Simulation summary

Task: estimate the hybrid DFT (HSE06) result for oxygen vacancy near the a-HfO₂/a-InGa₃Zn₂O₈ interface (2.6 Å from interface 2 in a-InGa₃Zn₂O₈, coordinated by 1 Ga, 1 In and 1 Zn) (remark: one site in one model; a metastable level; the glass itself may hold the carrier; this method missed its lab check; includes rebonding).
Answer: vertical defect level above the valence band edge of amorphous InGa₃Zn₂O₈, charge state +1 to 0 3.38 eV, relaxation energy after the vertical transition from charge +1 to 0 1.00 eV, vertical defect level above the valence band edge of amorphous InGa₃Zn₂O₈, charge state 0 to +1 0.73 eV, relaxation energy after the vertical transition from charge 0 to +1 1.64 eV and offset ΔQ of the potential energy minima in the configuration coordinate diagram, +1/0 10.6 amu^½ Å